Simulation summary

DD-PBE0 on HSE06 geometries predicts that the point defect Va_Ga in zinc-blende gallium monophosphide (charge -1, spin 1, about C3v symmetry, nucleus: P with 4 Ga at 2.36 to 2.37 Å, 3.91 Å from the atom with the most spin, mean of 3 alike) (remark: the isotropic part lacks core polarization) has an A_iso(³¹P) of 9.36 MHz and a ³¹P dipolar HFC A_dip (A∥ = A_iso + 2A_dip) of 6.12 MHz.